Q: What does RPA+ on r2SCAN's orbitals give for V_Al-mediated Sc_Al diffusion in corundum aluminum(III) oxide (3- charge state) (remark: this method missed its lab check)?
A: The migration energy barrier for 3D percolation is 2.64 eV.

Q: What does DFT-r2SCAN give for V_N-mediated P_N diffusion in zinc-blende boron nitride (1+ charge state)?
A: The migration energy (Em) for three-dimensional transport is 7.27 eV and the peak energy of the highest guest-atom jump is 4.98 eV.

Q: What does RPA+ on HSE06's orbitals give for Br hopping between interstitial positions in 3C-carborundum (1+ charge state) (remark: r2SCAN's barrier changed by -0.31 eV from the smaller supercell to the larger, so it may not be converged in the cell's size; In r2SCAN a form with the displaced host atom further from the guest, or the host further rearranged, lies up to 0.4 eV below the lowest compact form; this method missed its lab check)?
A: The migration energy barrier for 3D percolation is 1.51 eV.